DFT results

a-SiO₂ slab with 4.1 surface OH per nm², HfCl4 adsorbed on a full inhibitor layer of butyltrihydroxysilane (bound by Si(nBu)(OH)3 + H* → SiC4H11O2* + H2O; 2.8 per nm²), in-plane cell area 1.45 nm², pressure of the gas 10 Pa | transition-state theory on HSE06-D3(BJ)//r²SCAN+rVV10 (remark: not checked against measurements; one patch of a glass that a learned potential made; the slab has a lower form; with estimated vibrations) | log10 of the equilibrium fractional coverage by the intact molecule, ignoring reactions (250 °C): 0.0